Calculated properties

HfZr₅N₅ (space group C2/m) was studied in PET-OMAD-S (machine-learned potential), where its V/N equals 12.8 Å^3/atom. ordered Sn₀.₅Si₀.₅C (space group R3m) was studied in r2SCAN+rVV10, where its N(E) within ~0.2 eV of E_F equals 0.072 states/eV per atom.